First-principles data

| formula | symmetry | case | functional | remark | E_f [eV] |
|---|---|---|---|---|---|
| BaPt2As2 | I4/mmm, No. 139 | neutral point defect V_Pt (4-fold site), 30-atom supercell, elemental reference states | PET-OMAD-S (machine-learned potential) | - | 0.38 |
| InGa5N5Sb | P3m1, No. 156 | neutral point defect V_Ga (site 2 of 5), 36-atom supercell, elemental reference states | HSE06 | doubtful: it includes the strain energy of another functional's geometry | 1.17 |
| HgGa2Se2Te2 | C2 | neutral Ar interstitial, 35-atom cell, from the pure elements | PBEsol | - | 2.05 |
| LaNi2Al3 | P6/mmm, No. 191 | neutral point defect V_Ni, 54-atom supercell, elemental reference states | OFR2 | doubtful: it includes the strain energy of another functional's geometry | 1.29 |